Simulation summary

PBEsol run on Mo5Cr3N8 (Pmm2), neutral Cr vacancy (site 2 of 2), 32-atom cell finished: DOS within ~0.4 eV of EF = 0.512 states/eV per atom, net μ_spin per cell = 0.000 Bohr magnetons, largest single-site spin moment (m_max) = 0.000 Bohr magnetons